Within PBEsol ΔSCF on r²SCAN+rVV10 geometries, a surface Ti atom (bonded to 5 O, and to Cl of the adsorbate; 0.8 Å below the adsorbate-free surface's top heavy atom; one of 2 alike) beside reacted SiCl4 (split into Cl3Si (on O and Ti) and Cl (on Ti)) on bare anatase TiO2(101) (coverage 0.86 per nm²) (remark: its lab check passed, but had no case like this; its calibration, in a metal, may not carry over; other products may be lower; less sure for a transition metal in a compound) is found to have an EB(Ti 2p3/2) (adsorbate-free surface E_vac = 0, calibrated to one experimental line) of 462.81 eV.

Within r²SCAN ΔSCF on r²SCAN+rVV10 geometries, a surface Ti atom (bonded to 3 N, and to 2 O of the adsorbate; 0.8 Å above the adsorbate-free surface's top heavy atom) beside intact adsorbed O2 on TiN(111), with a full layer of NH in the places of the next N (coverage 1.08 per nm²) (remark: its lab check passed, but had no case like this; an idealized termination; its calibration, in a metal, may not carry over; a bond of the surface opens) is found to have an EB(Ti 2p3/2) (EF = 0, calibrated to one experimental line) of 455.67 eV.